Relaxed structures from a DFT study of interstitial O near the interface of amorphous Al2O3 on amorphous In3GaZn2O8

They can include metastable forms and reference structures, such as a clean host or a free molecule. Learned potentials proposed many of the starting structures, and made any amorphous part.

A periodic cell (Al52Ga10In30O159Zn20), relaxed in r2SCAN:
271
Lattice="11 0 0 0 11 0 0 0 26.1985" pbc="T T T"
O 7.535 9.486 0.246
O 0.317 10.069 0.206
In 8.241 3.529 0.39
In 2.548 3.755 0.646
O 5.538 7.177 0.635
Zn 6.926 0.248 0.81
Zn 3.583 0.343 0.765
O 9.212 5.194 1.02
Ga 5.725 5.282 1.056
In 3.457 7.461 1.108
In 9.387 9.107 1.079
O 5.959 3.199 1.155
O 1.301 7.736 1.159
O 3.846 5.227 1.421
In 0.081 6.03 1.416
Zn 0.04 2.423 1.624
O 9.171 2.248 1.71
O 3.262 9.681 1.739
O 3.282 2.038 1.911
Zn 1.326 9.716 1.958
O 1.028 3.987 2.265
O 5.846 0.114 2.432
O 9.438 7.499 2.416
O 0.855 0.794 2.563
O 8.851 10.519 2.578
Zn 8.452 5.732 2.729
In 5.325 2.123 2.796
O 6.516 5.64 2.767
O 3.924 7.27 3.17
Zn 4.123 5.193 3.425
Ga 10.322 0.095 3.512
Ga 2.334 1.541 3.472
Zn 8.862 2.731 3.536
O 0.565 6.515 3.62
O 0.244 9.443 3.641
In 4.279 9.459 3.57
O 7.154 1.969 3.944
O 9.435 4.506 4.021
Ga 10.191 7.739 4.128
O 4.705 3.527 4.208
O 6.148 8.926 4.215
In 7.264 10.701 4.152
O 3.544 0.373 4.276
In 0.643 4.439 4.317
Zn 2.305 7.126 4.3
O 10.034 1.503 4.612
In 6.417 6.892 4.584
O 2.653 5.292 4.827
O 1.763 2.579 4.884
O 8.54 7.132 5.023
O 2.946 8.72 5.232
Zn 1.18 9.494 5.383
In 6.313 2.879 5.635
O 8.839 10.159 5.585
O 6.852 4.994 5.688
O 10.848 8.099 5.91
Zn 4.312 0.495 6.047
O 6.345 0.488 5.99
In 8.959 4.99 6.072
In 3.14 3.889 6.193
O 0.11 4.843 6.311
O 5.157 6.929 6.279
In 9.156 1.041 6.482
Zn 1.174 1.593 6.523
O 4.51 2.37 6.61
O 8.131 2.95 6.757
In 8.878 8.408 6.861
O 1.184 10.659 6.872
Zn 0.389 6.566 7.073
In 3.885 8.253 7.133
Zn 5.867 5.478 7.326
O 10.613 1.979 7.526
O 4.299 10.298 7.614
O 2.118 2.843 7.736
O 9.364 6.424 7.668
O 1.785 7.757 7.878
O 7.167 8.733 8.01
In 6.433 10.751 8.006
O 4.172 4.713 8.071
Ga 0.928 9.468 8.221
O 8.36 0.548 8.395
In 3.996 2.536 8.694
O 10.173 9.152 8.801
O 5.952 1.706 8.911
In 7.787 2.77 8.864
O 6.832 4.816 8.921
In 0.371 3.021 9.104
O 4.375 8.028 9.247
Zn 8.64 5.593 9.266
O 9.443 3.849 9.732
Zn 2.275 7.503 9.826
O 1.805 9.649 9.846
In 6.56 8.157 9.94
In 3.944 10.108 9.862
O 3.242 1.076 9.989
In 4.812 5.198 10.047
In 9.268 0.069 10.183
O 6.068 10.208 10.211
O 10.845 1.35 10.404
O 1.809 3.739 10.404
O 8.502 7.192 10.427
Ga 10.154 8.048 10.351
O 0.525 6.902 10.632
Zn 1.484 0.433 10.666
O 4.627 3.239 10.707
Zn 5.957 1.628 10.912
O 7.958 1.67 10.894
O 3.197 6.304 11.051
O 6.017 6.465 11.165
O 9.854 9.512 11.531
Ga 2.994 2.746 11.553
In 9.246 2.928 11.9
In 1.418 5.309 11.859
O 3.736 9.515 11.987
Zn 7.883 6.375 12.162
O 2.108 1.284 12.317
In 4.487 7.456 12.298
O 10.815 4.036 12.491
O 5.302 1.2 12.664
O 7.991 4.535 12.675
O 6.267 8.545 12.656
Zn 5.537 10.318 12.711
O 2.916 4.09 12.816
O 10.036 1.393 13.333
Ga 9.933 8.957 13.31
O 8.72 7.553 13.507
Ga 0.855 1.444 13.614
In 2.469 9.481 13.634
O 0.633 8.387 13.746
O 0.949 5.677 14.037
O 3.399 7.55 13.996
Ga 5.907 1.958 14.196
O 5.634 3.814 14.238
Al 0.007 4.233 14.216
Al 7.412 4.165 14.284
O 7.718 2.381 14.424
Zn 3.8 4.409 14.388
In 7.155 8.524 14.564
O 6.341 10.462 14.635
O 1.33 10.953 14.58
O 1.041 2.901 14.713
O 9.384 9.895 14.838
Al 0.767 7.101 14.967
In 9.164 1.058 15.254
O 9.608 4.458 15.304
O 7.303 5.651 15.347
O 3.093 9.402 15.708
Al 3.648 7.654 15.837
O 5.288 1.549 15.945
O 4.045 5.784 15.855
O 10.233 7.242 15.892
O 5.638 7.675 15.906
Al 8.947 6.004 16.039
O 1.941 6.916 16.239
Al 6.138 0.013 16.276
O 3.064 3.536 16.274
Al 5.758 5.866 16.339
Al 9.77 8.945 16.334
Al 1.85 10.531 16.268
Al 1.321 2.636 16.478
O 10.528 2.042 16.633
O 8.095 8.343 16.624
Al 2.416 5.217 16.686
O 7.83 0.244 16.804
O 2.16 1.145 16.861
Al 4.589 2.869 16.948
O 0.3 9.735 16.922
O 0.725 4.336 17.01
O 8.242 2.714 17.215
Al 9.894 3.676 17.176
O 5.739 4.222 17.155
O 5.488 9.806 17.369
Al 6.531 8.259 17.498
O 8.822 5.162 17.63
O 3.871 7.756 17.864
O 6.558 6.425 17.981
Al 7.143 4.618 18.196
O 2.6 10.263 18.219
Al 7.872 1.141 18.337
O 2.583 5.315 18.445
Al 4.092 9.408 18.356
O 4.237 2.065 18.454
O 7.48 2.878 18.507
Al 2.568 1.156 18.703
Al 0.838 9.643 18.66
O 1.445 2.595 18.773
Al 2.707 6.981 18.941
O 10.159 3.499 19.055
Al 1.126 4.389 19.053
O 1.324 8.021 19.142
O 6.422 0.511 19.167
O 10.147 9.118 19.243
O 9.315 0.872 19.318
O 6.809 8.567 19.256
O 0.045 5.77 19.401
O 0.785 0.239 19.525
Al 10.861 1.879 19.455
Al 7.198 6.865 19.766
O 7.428 4.906 19.942
Al 9.421 5.061 19.86
Al 10.663 7.461 19.878
Al 5.095 1.577 19.959
O 8.932 6.857 19.998
O 4.504 9.396 20.156
Al 9.456 10.361 20.248
Al 6.354 10.013 20.311
O 3.349 0.931 20.39
O 3.385 6.829 20.56
O 1.813 4.341 20.886
O 5.881 6.479 20.929
O 5.9 2.893 20.959
O 7.957 10.232 21.077
O 0.402 1.938 21.222
Al 6.096 4.707 21.344
Al 4.77 7.831 21.32
Al 0.925 0.228 21.424
O 5.553 0.428 21.405
O 2.061 9.87 21.54
Al 3.773 10.549 21.479
O 9.804 4.662 21.569
Al 2.904 5.531 21.643
O 0.134 7.463 21.596
O 10.396 10.423 21.716
O 6.121 8.858 21.99
Al 1.325 3.12 22.064
O 4.324 4.612 22.213
Al 6.476 1.749 22.299
Al 1.669 8.184 22.386
Al 0.066 5.783 22.483
O 3.573 8.292 22.61
O 8.142 2.319 22.687
Al 7.529 9.617 22.671
O 7.149 4.883 22.844
O 1.838 6.32 22.805
O 2.716 2.439 22.997
Al 8.802 4.135 22.953
O 0.577 4.06 23.31
O 3.947 10.944 23.295
O 0.969 0.448 23.42
Al 10.427 10.031 23.418
Al 4.096 3.426 23.514
O 8.951 8.926 23.471
O 7.009 0.113 23.592
O 5.55 2.424 23.689
O 9.757 5.912 23.716
Al 2.604 0.879 23.872
O 0.71 8.828 23.856
O 4.954 6.444 24.113
Al 6.508 5.776 24.249
Al 4.092 7.913 24.232
Al 8.49 1.506 24.253
Al 5.377 10.815 24.35
Al 9.2 7.397 24.406
O 9.794 0.338 24.566
O 9.305 3.389 24.598
O 7.507 7.135 24.846
O 5.332 9.112 24.83
Al 0.039 3.848 24.954
O 3.964 3.399 25.298
Al 0.489 0.612 25.363
O 2.765 8.049 25.36
O 2.309 0.616 25.549
Al 5.647 2.601 25.596
O 6.555 4.619 25.589
Al 0.972 8.412 25.621
O 7.423 1.801 25.657
O 5.151 0.777 25.831
O 10.221 7.763 25.793
Al 6.501 8.226 25.836
O 0.424 2.335 25.86
O 0.983 4.957 25.958

A periodic cell (Al52Ga10In30O159Zn20), relaxed in r2SCAN:
271
Lattice="11 0 0 0 11 0 0 0 26.1985" pbc="T T T"
O 0.334 10.123 0.215
O 7.527 9.464 0.274
In 8.21 3.506 0.402
In 2.508 3.772 0.634
O 5.545 7.157 0.644
Zn 3.523 0.371 0.81
Zn 6.927 0.21 0.89
O 9.248 5.165 0.973
Ga 5.711 5.267 1.081
In 3.474 7.476 1.102
In 9.386 9.14 1.122
O 5.952 3.163 1.192
O 1.333 7.77 1.171
O 3.833 5.227 1.427
In 0.09 6.069 1.422
Zn 0.01 2.479 1.604
O 9.148 2.253 1.736
O 3.256 9.696 1.752
O 3.268 2.068 1.932
Zn 1.322 9.743 1.97
O 1.019 4.009 2.273
O 9.427 7.492 2.423
O 5.829 0.102 2.498
O 0.834 0.829 2.554
O 8.82 10.554 2.58
Zn 8.463 5.72 2.683
In 5.293 2.116 2.845
O 6.535 5.627 2.766
O 3.938 7.28 3.167
Zn 4.088 5.204 3.424
Ga 10.306 0.134 3.501
Ga 2.306 1.567 3.474
Zn 8.84 2.758 3.555
O 0.566 6.539 3.616
O 0.21 9.47 3.626
In 4.293 9.485 3.571
O 7.14 1.986 3.961
O 9.432 4.532 4.014
Ga 10.177 7.743 4.133
O 4.692 3.559 4.234
O 6.15 8.922 4.233
In 7.254 10.705 4.188
O 3.536 0.409 4.273
In 0.637 4.461 4.321
Zn 2.311 7.152 4.288
O 10.029 1.532 4.611
In 6.413 6.887 4.576
O 2.636 5.319 4.837
O 1.754 2.607 4.885
O 8.534 7.148 5.035
O 2.948 8.749 5.212
Zn 1.172 9.507 5.358
O 8.845 10.175 5.582
In 6.314 2.896 5.653
O 6.851 5.008 5.697
O 10.849 8.115 5.901
O 6.324 0.496 5.993
Zn 4.289 0.517 6.052
In 8.955 5.019 6.069
In 3.157 3.906 6.18
O 0.098 4.856 6.314
O 5.141 6.933 6.269
In 9.168 1.056 6.478
Zn 1.185 1.6 6.512
O 4.516 2.386 6.621
O 8.145 2.964 6.749
O 1.208 10.669 6.847
In 8.878 8.426 6.859
Zn 0.393 6.582 7.069
In 3.888 8.278 7.117
Zn 5.859 5.499 7.33
O 10.634 1.946 7.542
O 4.284 10.32 7.614
O 2.125 2.858 7.712
O 9.373 6.45 7.666
O 1.796 7.775 7.855
O 7.158 8.747 7.994
In 6.42 10.768 8.003
O 4.178 4.729 8.086
Ga 0.944 9.484 8.2
O 8.352 0.549 8.369
In 3.988 2.57 8.706
In 7.781 2.773 8.848
O 10.185 9.176 8.781
O 5.944 1.722 8.905
O 6.84 4.831 8.917
In 0.397 3.032 9.089
O 4.366 8.057 9.239
Zn 8.652 5.6 9.254
O 9.458 3.849 9.673
Zn 2.318 7.512 9.795
O 1.811 9.672 9.829
In 6.568 8.182 9.927
In 3.947 10.133 9.866
O 3.244 1.104 10.009
In 9.283 0.059 10.14
In 4.862 5.191 10.063
O 6.069 10.226 10.194
O 1.894 3.72 10.348
Ga 10.181 8.048 10.319
O 10.838 1.367 10.401
O 8.521 7.208 10.403
O 0.559 6.902 10.571
Zn 1.474 0.441 10.659
O 4.662 3.242 10.725
Zn 5.977 1.644 10.921
O 7.965 1.648 10.856
O 3.237 6.31 11.041
O 6.032 6.51 11.158
O 9.864 9.509 11.501
Ga 3.023 2.709 11.552
In 9.273 2.921 11.806
In 1.477 5.3 11.784
O 3.74 9.54 11.992
Zn 7.896 6.363 12.119
O 2.104 1.258 12.323
O 10.902 3.977 12.327
In 4.496 7.49 12.293
O 7.93 4.484 12.484
O 5.297 1.232 12.68
O 6.261 8.593 12.658
O 2.908 4.051 12.822
Zn 5.535 10.36 12.758
O 10.014 1.414 13.307
Ga 9.93 8.955 13.277
O 8.711 7.542 13.489
Ga 0.831 1.43 13.593
In 2.471 9.509 13.63
O 0.648 8.402 13.681
O 0.933 5.675 13.939
Al 10.995 4.221 14.046
O 3.389 7.55 13.988
Ga 5.883 2.034 14.207
O 5.681 3.88 14.171
Al 7.529 4.194 14.182
Zn 3.852 4.451 14.342
O 7.692 2.404 14.46
In 7.145 8.534 14.555
O 1.317 10.963 14.595
O 0.964 2.902 14.691
O 6.359 10.477 14.669
O 9.441 4.527 14.798
O 9.412 9.926 14.793
Al 0.794 7.097 14.88
In 9.131 1.083 15.221
O 7.272 5.694 15.258
Al 9.005 5.973 15.749
O 3.07 9.39 15.712
O 10.236 7.268 15.77
Al 3.635 7.638 15.83
O 5.238 1.561 15.939
O 4.048 5.765 15.854
O 5.621 7.691 15.904
O 1.92 6.873 16.192
Al 6.149 0.059 16.298
O 3.029 3.514 16.276
Al 5.769 5.86 16.308
Al 9.782 8.951 16.27
Al 1.827 10.523 16.28
Al 1.257 2.641 16.439
O 8.091 8.48 16.59
O 10.428 2.075 16.652
Al 2.396 5.191 16.677
O 7.819 0.41 16.825
O 2.055 1.146 16.898
O 0.285 9.713 16.94
Al 4.545 2.852 16.982
O 0.686 4.295 17.046
O 5.763 4.17 17.124
O 8.963 5.155 17.31
Al 9.85 3.588 17.395
O 5.505 9.839 17.406
Al 6.552 8.262 17.457
O 8.11 2.896 17.775
O 3.85 7.731 17.843
Al 7.346 4.485 17.875
O 6.652 6.397 17.889
O 2.587 10.244 18.205
Al 4.084 9.381 18.34
Al 7.894 1.269 18.378
O 2.59 5.296 18.433
O 4.193 2.022 18.491
Al 2.53 1.113 18.731
Al 0.834 9.63 18.678
O 1.455 2.569 18.875
Al 2.724 6.953 18.961
Al 1.176 4.358 19.094
O 6.458 0.643 19.235
O 10.238 3.529 19.201
O 1.352 8.018 19.187
O 6.831 8.522 19.224
O 10.168 9.123 19.307
O 9.32 0.915 19.387
O 0.14 5.777 19.497
O 0.786 0.218 19.569
Al 10.892 1.865 19.559
O 7.792 4.889 19.582
Al 7.238 6.807 19.659
Al 10.695 7.479 19.929
Al 4.989 1.484 20.032
Al 9.582 5.08 20.003
O 8.973 6.838 19.995
O 4.518 9.281 20.125
O 6.972 3.832 20.192
Al 6.362 9.954 20.291
Al 9.45 10.376 20.284
O 3.308 0.78 20.42
O 3.433 6.738 20.567
O 5.948 6.279 20.814
O 1.839 4.308 20.926
O 7.944 10.194 21.089
O 0.403 1.912 21.308
O 5.491 2.678 21.275
Al 4.853 7.697 21.28
O 5.505 0.201 21.421
Al 0.93 0.195 21.472
Al 5.881 4.544 21.467
Al 3.759 10.36 21.533
O 2.011 9.797 21.579
O 9.722 4.688 21.721
Al 2.876 5.52 21.697
O 0.107 7.427 21.662
O 10.377 10.428 21.76
O 6.213 8.66 21.952
Al 1.357 3.094 22.115
Al 6.35 1.53 22.395
O 4.253 4.62 22.354
Al 1.645 8.173 22.429
Al 0.09 5.778 22.613
O 3.645 8.32 22.552
O 8.035 2.163 22.656
Al 7.524 9.529 22.676
Al 8.615 3.889 22.854
O 7.06 4.782 22.887
O 1.87 6.361 22.853
O 2.724 2.375 23.02
O 0.64 4.081 23.33
O 3.921 10.882 23.368
O 0.958 0.406 23.466
O 8.959 8.894 23.51
Al 10.419 10.026 23.462
O 6.946 0.025 23.602
Al 4.095 3.333 23.57
O 5.519 2.292 23.816
Al 2.589 0.841 23.913
O 0.695 8.812 23.892
O 10.006 5.922 24
O 4.992 6.463 24.096
Al 4.109 7.918 24.203
Al 8.461 1.478 24.283
Al 6.518 5.75 24.286
Al 5.346 10.775 24.435
O 9.219 3.357 24.504
Al 9.253 7.394 24.496
O 9.768 0.334 24.589
O 5.355 9.07 24.844
Al 10.915 4.038 24.928
O 7.547 7.094 24.869
O 3.959 3.375 25.346
O 2.784 8.082 25.342
Al 0.447 0.696 25.387
O 2.269 0.744 25.601
O 6.55 4.616 25.639
O 7.409 1.751 25.696
Al 5.612 2.525 25.677
Al 0.988 8.453 25.653
O 0.307 2.438 25.829
Al 6.522 8.19 25.848
O 5.135 0.713 25.927
O 10.23 7.829 25.885
O 0.991 5.015 25.971

A periodic cell (Al52Ga10In30O159Zn20), relaxed in r2SCAN:
271
Lattice="11 0 0 0 11 0 0 0 26.1985" pbc="T T T"
O 7.56 9.525 0.215
O 0.354 10.094 0.2
In 8.223 3.526 0.441
Zn 3.603 0.329 0.746
In 2.599 3.756 0.654
O 5.569 7.257 0.68
Zn 6.95 0.266 0.79
O 6.006 3.138 1.11
O 9.283 5.15 1.066
Ga 5.763 5.364 1.055
In 3.465 7.48 1.1
In 9.397 9.115 1.073
O 1.303 7.752 1.151
O 3.895 5.242 1.419
In 0.119 6.032 1.42
Zn 0.063 2.428 1.607
O 9.195 2.221 1.711
O 3.276 9.681 1.738
O 3.31 2.02 1.905
Zn 1.338 9.726 1.952
O 1.074 3.972 2.27
O 5.87 0.104 2.418
O 9.452 7.507 2.417
O 0.874 0.798 2.562
O 8.87 10.506 2.588
Zn 8.488 5.734 2.739
In 5.359 2.116 2.772
O 6.549 5.635 2.77
O 3.921 7.267 3.169
Zn 4.136 5.182 3.422
Ga 10.347 0.094 3.502
Ga 2.358 1.538 3.469
Zn 8.887 2.706 3.54
O 0.575 6.508 3.624
O 0.266 9.442 3.649
In 4.283 9.444 3.574
O 7.175 1.953 3.948
O 9.452 4.482 4.033
Ga 10.202 7.743 4.128
In 7.271 10.687 4.147
O 4.725 3.509 4.184
O 6.152 8.915 4.221
O 3.538 0.348 4.286
In 0.657 4.429 4.312
Zn 2.314 7.116 4.308
O 10.048 1.478 4.625
In 6.43 6.882 4.591
O 2.672 5.278 4.829
O 1.775 2.568 4.888
O 8.553 7.114 5.023
O 2.952 8.703 5.251
Zn 1.191 9.49 5.394
In 6.307 2.868 5.623
O 8.821 10.136 5.605
O 6.856 4.983 5.692
O 10.851 8.093 5.917
O 6.34 0.474 5.994
Zn 4.313 0.483 6.051
In 8.968 4.963 6.074
In 3.12 3.881 6.213
O 0.13 4.831 6.311
O 5.172 6.924 6.294
In 9.148 1.019 6.486
Zn 1.16 1.58 6.514
O 4.503 2.366 6.606
O 8.118 2.93 6.757
In 8.873 8.385 6.869
O 1.166 10.649 6.891
Zn 0.393 6.555 7.068
In 3.885 8.233 7.15
Zn 5.863 5.457 7.327
O 10.597 2.001 7.501
O 4.296 10.281 7.626
O 9.363 6.397 7.669
O 2.112 2.814 7.751
O 1.784 7.736 7.892
O 7.172 8.712 8.042
In 6.432 10.726 8.007
O 4.158 4.7 8.076
Ga 0.918 9.444 8.229
O 8.357 0.53 8.405
In 3.993 2.511 8.694
O 10.166 9.115 8.808
O 5.937 1.68 8.917
In 7.769 2.742 8.858
O 6.815 4.787 8.926
In 0.359 2.995 9.104
Zn 8.62 5.568 9.255
O 4.367 8.006 9.274
O 9.423 3.823 9.738
Zn 2.253 7.473 9.841
O 1.8 9.622 9.855
In 3.937 10.089 9.872
O 3.236 1.06 10.006
In 4.796 5.181 10.048
In 6.553 8.148 9.976
In 9.242 0.044 10.207
O 6.057 10.202 10.221
Ga 10.133 8.008 10.35
O 10.836 1.31 10.378
O 1.774 3.713 10.429
O 8.484 7.146 10.442
Zn 1.475 0.407 10.662
O 4.607 3.224 10.714
O 0.509 6.872 10.652
Zn 5.937 1.6 10.922
O 7.934 1.649 10.893
O 3.171 6.268 11.072
O 5.993 6.435 11.179
O 9.798 9.463 11.534
Ga 2.978 2.72 11.553
In 9.205 2.936 11.874
In 1.392 5.271 11.89
O 3.716 9.51 12.008
Zn 7.847 6.301 12.156
O 2.086 1.262 12.32
In 4.455 7.444 12.294
O 10.75 4.052 12.511
O 6.241 8.533 12.627
O 5.295 1.202 12.691
O 7.93 4.48 12.714
Zn 5.516 10.315 12.751
O 2.871 4.029 12.858
O 9.995 1.331 13.247
Ga 9.883 8.895 13.306
O 8.674 7.475 13.529
Ga 0.812 1.43 13.586
In 2.437 9.467 13.642
O 0.606 8.356 13.712
O 3.383 7.532 14.009
O 0.919 5.629 14.086
Ga 5.85 1.996 14.226
Al 10.894 4.238 14.247
O 5.633 3.832 14.348
Al 7.48 4.144 14.387
Zn 3.784 4.39 14.407
O 7.668 2.346 14.504
In 7.093 8.447 14.549
O 6.345 10.38 14.645
O 1.296 10.95 14.581
O 0.818 2.835 14.752
O 9.344 9.854 14.818
Al 0.738 7.092 14.955
In 9.183 1.039 15.17
O 9.423 4.48 15.253
O 7.207 5.589 15.471
O 3.085 9.408 15.714
Al 3.615 7.635 15.849
O 5.115 1.399 15.885
O 3.989 5.734 15.899
O 10.218 7.252 15.872
O 5.591 7.619 15.935
Al 8.864 6.091 16.085
O 2.863 3.53 16.209
O 1.907 6.931 16.229
Al 6.162 0 16.26
Al 9.741 8.935 16.318
Al 1.853 10.561 16.264
Al 5.671 5.78 16.417
Al 1.158 2.642 16.532
O 8.068 8.232 16.617
O 7.867 0.347 16.708
O 10.366 2.048 16.727
Al 2.302 5.207 16.663
O 2.247 1.223 16.783
Al 4.038 2.394 16.909
O 0.264 9.764 16.876
O 0.583 4.369 16.971
Al 9.76 3.714 17.248
O 5.333 3.845 17.24
O 5.507 9.816 17.375
Al 6.468 8.201 17.479
O 8.046 2.99 17.647
O 8.87 5.292 17.669
O 3.832 7.778 17.835
O 6.469 6.244 18.006
Al 8.008 1.317 18.172
O 2.522 10.286 18.18
Al 7.282 4.473 18.292
Al 4.039 9.448 18.282
O 2.499 5.324 18.409
O 4.058 1.721 18.562
Al 0.766 9.646 18.611
O 1.378 2.606 18.685
O 5.691 3.681 18.688
Al 2.389 1.081 18.885
Al 2.658 6.99 18.907
O 6.576 0.733 19.001
O 10.178 3.59 19.114
Al 1.067 4.413 19.079
O 1.286 8.049 19.112
O 6.752 8.528 19.211
O 10.096 9.159 19.211
O 9.294 0.982 19.31
O 0.69 0.269 19.411
Al 10.807 1.949 19.491
O 0.06 5.834 19.463
Al 5.428 1.922 19.703
Al 7.208 6.846 19.754
Al 9.453 5.14 19.933
Al 10.648 7.522 19.913
O 7.59 4.87 19.999
O 8.925 6.929 20.04
O 4.456 9.487 20.058
Al 6.31 10.11 20.197
Al 9.465 10.456 20.21
O 3.411 6.824 20.489
O 2.741 0.937 20.697
O 1.843 4.312 20.854
O 5.923 6.488 20.937
O 6.051 2.963 21.032
O 7.922 10.32 20.971
O 5.414 0.583 21.134
O 0.335 1.976 21.215
Al 1.067 0.266 21.335
Al 4.769 7.858 21.252
Al 6.149 4.743 21.389
Al 3.721 10.626 21.399
O 2.045 9.74 21.508
O 9.839 4.707 21.613
Al 2.929 5.528 21.591
O 0.117 7.487 21.625
O 10.452 10.495 21.641
O 6.088 8.949 21.861
Al 1.334 3.11 22.055
O 4.357 4.643 22.2
Al 6.483 1.721 22.315
Al 1.68 8.175 22.376
Al 0.08 5.805 22.506
O 3.615 8.199 22.599
Al 7.521 9.657 22.559
O 8.165 2.353 22.714
O 1.854 6.307 22.758
O 7.184 4.929 22.893
Al 8.828 4.173 22.974
O 2.728 2.516 23.052
O 3.962 10.956 23.212
O 0.59 4.068 23.31
Al 10.475 10.092 23.337
O 6.885 0.125 23.417
O 1.018 0.458 23.382
O 8.954 8.999 23.384
Al 4.123 3.489 23.535
O 5.559 2.455 23.687
O 9.78 5.956 23.748
Al 2.644 0.913 23.825
O 0.707 8.846 23.847
O 4.953 6.372 24.23
Al 4.096 7.852 24.226
Al 8.64 1.653 24.278
Al 6.554 5.813 24.297
Al 5.353 10.771 24.289
Al 9.218 7.481 24.354
O 9.844 0.378 24.529
O 9.349 3.416 24.626
O 7.521 7.221 24.803
O 5.327 9.085 24.787
Al 0.096 3.861 24.963
Al 0.546 0.614 25.331
O 4.021 3.411 25.325
O 2.764 8.041 25.348
O 2.365 0.617 25.507
O 7.461 1.792 25.611
Al 5.654 2.52 25.577
Al 0.972 8.438 25.607
O 6.673 4.739 25.686
O 5.174 0.725 25.788
O 10.212 7.815 25.774
Al 6.512 8.271 25.824
O 0.471 2.336 25.852
O 1.039 4.965 25.968
